HSE06 on r²SCAN+rVV10 geometries predicts that Pca2₁ ZrO$_{2}$ with 6.25% Er on cation sites, compensated by vacancies on 1.56% of O sites ((111) film at 0% biaxial strain, one quasi-random Zr30Er2O63 cell, uniform polarization reversal through the tetragonal structure) (remark: 4f levels left out) has a computed band-gap energy (at the transition state) of 5.19 eV. RPBE predicts that Ge dangling bond back-bonded to two Ge and one O near the Al$_{2}$O$_{3}$/Ge(001) interface (0.9 Å into the Ge from interface 1, the upper (001) face of Ge against Al2O3, total charge 0, reaction: Ge• + HCl → Ge-Cl + H) (remark: one path at one site in one model; not checked against measurements) has a reaction energy for infinitely separated reactants and products of 1.87 eV. DFT (r2SCAN) gives interstitial Pt in Ti2AlN (P63/mmc) (remark: not checked against measurements) an E$_{sol}$(Pt) vs. bulk Pt of 0.14 eV. DFT (r2SCAN) gives decohesion at a (001) layer of tungsten atoms substituting for molybdenum in MoSi$_{2}$ (No. 139) (C11b structure, 2.44 W per nm² or 1 per 4 primitive cells of the plane, neutral cell, cut between atomic planes 1.33 Å apart, with Si outermost on both sides) a traction at a rigid opening displacement of 2.2 Å of 5.13 GPa. r²SCAN+rVV10 predicts that a B atom (bonded to 3 C, and to 3 Ir of the surface) of intact adsorbed BMe3 on clean (111) surface of iridium (coverage 0.98 per nm²) (remark: at best metastable, as a reacted form is lower) has a r(B-C) of 1.61 Å, a distance from B to the nearest surface Ir atom of 2.55 Å, a longest adsorbate–surface B–Ir bond of 2.57 Å and a z coordinate relative to the highest non-hydrogen atom of the slab without adsorbate of 2.1 Å. PBEsol + Kubo-Greenwood predicts that amorphous Ti72Al18C10 (melt-quenched, atoms at rest) (remark: the same calculation in r2SCAN missed its lab check on glasses; a learned potential made the glass) has a ρ$_{0}$ of 181 μΩ cm. r²SCAN ΔSCF on r²SCAN+rVV10 geometries predicts that a surface Si atom (bonded to 3 N, and to O of the adsorbate; 0.3 Å below the adsorbate-free surface's top heavy atom; Si-N 1.70 to 1.76 Å, Si-adsorbate O 1.77 Å) beside intact adsorbed CO2 on clean β-Si$_{3}$N$_{4}$(0001) slab (coverage 0.67 per nm²) (remark: its lab check passed, but had no case like this; the surface is metastable, as it has a lower form) has a Si 2p3/2 core-level binding energy (CLBE, from the surface's pre-adsorption vacuum level, aligned to one measured peak) of 108.64 eV, a Si 2p3/2 core-level shift with respect to the substrate line of 1.83 eV, an initial-state Si 2p3/2 chemical shift referenced to the substrate signal of 1.76 eV and a relaxation contribution to the Si 2p3/2 chemical shift with respect to the substrate peak of 0.07 eV. HSE06 ΔSCF on r²SCAN geometries gives an O atom (neighbours Zn at 1.89 Å (which has 4 O), In at 2.07 Å (5 O), In at 2.14 Å (5 O), In at 2.34 Å (4 O); 2.79 Å from the defect) at an O vacancy (charge 0; the missing O was bonded to 3 In; nearest metals In at 1.5 Å, In at 1.9 Å, In at 2.7 Å, In at 2.8 Å and Zn at 2.9 Å) in amorphous In-Zn oxide (In:Zn = 5:1) (remark: not checked against measurements; a learned potential made the glass) an O 1s core-level binding energy shift relative to the O average in the defect-free film of 0.32 eV. ωB97M-V/C-PCM//B3LYP-D4 predicts that the aqueous cleavage of the Sn-O bond of Sn(OH)3-OSn(OH)3 (a cluster model of SnO2) by water (helped by NH3) (3 further explicit waters, etchant at 1 mol/L, hydrolysis) (remark: this method missed its lab check; the metal has fewer neighbors than in many solids, so may react far more easily than its film; the metal may hold too few waters; ωB97M-V's barriers on metals are below measured ones; forms with a further bridge, which can be much lower, were left out) has a Gibbs free energy of activation ΔG‡ at 25 °C for the greatest climb from the reactants or any previously reached minimum of 45.9 kJ/mol and a log10 of the Eyring rate constant per bond (s⁻¹) at 25 °C and 1 M etchant of 4.7. r²SCAN+rVV10 predicts that a Cl atom (bonded to Ta; one of 5 alike) of intact adsorbed TaCl5 on clean GaAs(110) (coverage 0.74 per nm²) has a r(Cl-Ta) of 2.30 Å and a z coordinate relative to the highest non-hydrogen atom of the slab without adsorbate of 2.9 Å. r²SCAN ΔSCF on r²SCAN+rVV10 geometries gives an O atom (in C6MoO6; bonded to C; one of 2 alike) of reacted Mo(CO)6 (split into C5MoO5 (on Ta) and CO (on Ta)) on bare θ-TaN(0001), ending in Ta (coverage 1.12 per nm²) (remark: its lab check passed, but had no case like this; the surface is metastable, as it has a lower form; other products may be lower; a charge-transfer final state, so the main line may lie higher) an O 1s BE (vs. E$_{F}$, one-point calibration to experiment) of 532.68 eV. DD-r²SCAN + one-dimensional multiphonon theory with HSE06 coupling gives Cu on Ga's site in zinc-blende GaP (F-43m) (net spin 2 μB at charge 0 and 1 μB at charge -1) (remark: from an extrapolated curve; other routes probably dominate; such values missed their lab check badly, and real capture can be far faster) a direct NMP hole capture cross section, 300 K, charge state -1 of 3.6e-16 cm².